Compound  System  Method  Remark  Shortest N-Zn bond length between adsorbate and surface [angstrom]  Shortest Ta-O bond length between adsorbate and surface [angstrom]  Largest change in tantalum-nitrogen bond length on adsorption [angstrom]  Largest change in carbon-nitrogen bond length on adsorption [angstrom]  Largest change in carbon-hydrogen bond length on adsorption [angstrom]
Ta(NMe2)5 adsorbed on hydroxylated wurtzite ZnO(0001), with 5.6 bridging OH per nm²  associative (non-dissociative) adsorption at 0.92 nm⁻²  r²SCAN+rVV10  the slab has an unscreened polarization field; a bond of the surface opens  2.06  2.05  0.324  0.027  -0.018